N2H7VO5P (P21, no. 4) was studied in r2SCAN+U+rVV10, where its magnetic moment at the V site equals 0.71 Bohr magnetons.

PuNaK2F6 (P21/c, no. 14) was studied in r2SCAN, where its magnetic moment at the Pu site equals 4.36 Bohr magnetons.